Q: What does r²SCAN give for CaHfSb2 (R-3m)?
A: The a is 4.208 Å, the unit-cell parameter c is 21.92 Å, the crystallographic density D_x is 6.849 g/cc, the mean nearest-neighbour distance is 2.986 Å and the mean nearest-neighbour (NN) distance of calcium for a coordination number of 6 is 3.157 Å.

Task: estimate the r²SCAN result for a Ti atom occupying a Nb lattice site in HfMo3Nb2 (P4/mmm) (substitution level 1/8).
Answer: a 3.231 Å, unit-cell parameter c 9.811 Å, average distance from the dopant site to its 8 nearest neighbors 2.781 Å and atomic volume change ΔΩ/Ω_0 -0.400 %

Task: estimate the r²SCAN result for CaPt4Sn2Y (P-6m2).
Answer: a 4.533 Å, unit-cell parameter c 9.134 Å, crystallographic density D_x 11.72 g/cc, mean nearest-neighbour distance 2.796 Å and minimum distance between any two atoms 2.700 Å

Task: estimate the r²SCAN result for MnAuO3 (P21/m) (remark: not the ground state).
Answer: a 4.479 Å, b lattice parameter 5.906 Å, unit-cell parameter c 4.932 Å, crystallographic density D_x 7.695 g/cc, mean nearest-neighbour distance 1.944 Å and angle β between the conventional lattice vectors a and c 97.14 degrees

Task: estimate the r²SCAN result for a Pd atom occupying an Ag lattice site in AgBiCaSr (F-43m) (substitution level 1/8).
Answer: a 7.804 Å, average distance from the dopant site to its 8 nearest neighbors 3.285 Å and atomic volume change ΔΩ/Ω_0 -1.450 %

Task: estimate the r²SCAN result for As2B3InP2 (Amm2).
Answer: a 3.512 Å, b lattice parameter 7.168 Å and unit-cell parameter c 10.29 Å

Q: What does r²SCAN give for a Mn atom occupying a Cd lattice site (next to 3 S and 1 Te) in Cd3S2Te (Cm) (substitution level 1/15)?
A: The a is 7.421 Å, the b lattice parameter is 12.94 Å, the unit-cell parameter c is 4.308 Å, the average distance from the dopant site to its 4 nearest neighbors is 2.519 Å and the atomic volume change ΔΩ/Ω_0 is -0.935 %.

Q: What does r²SCAN give for CuPdSc (Cmcm)?
A: The a is 4.264 Å, the b lattice parameter is 8.961 Å, the unit-cell parameter c is 5.114 Å, the crystallographic density D_x is 7.305 g/cc, the mean nearest-neighbour distance is 2.643 Å and the minimum distance between any two atoms is 2.557 Å.